Calculated properties

According to HSE06, the (10-10) surface of Nb3V3Pt2 (space group R32, No. 155) (10.1 Å film) (remark: doubtful: it includes the strain energy of another functional's geometry) has a specific surface energy of 2.8 J/m^2.
According to r2SCAN, Ag substituting for Pd in Hf2PdCu2 (space group P4/mbm) (1 in 6) has a ΔE_sub of 1.1 eV.
At the PBEsol+DMFT level, Co substituting for Pt (site 3 of 4) in Sc2Pt9Bi (space group P4/mmm) (1 in 18) shows a largest long-lived d-shell local moment in the paramagnetic state of 1.511 μB and a max. d-shell μ_inst of 1.828 μB.
According to HSE06, K2LiRhF6 (space group Fm-3m) (remark: doubtful) has a directional harmonic mean hole mass ⟨1/mh*⟩⁻¹ of 4.957 m_e.